Computed values

r2SCAN predicts that La3Cu3Sb4 in I-43d (elements: metals) has a lowest antisite pair formation energy of 5.24 eV. r2SCAN gives yttrium platinum silicide (Y2PtSi6) in No. 64 (elements: metals) a lowest antisite pair formation energy of 1.34 eV.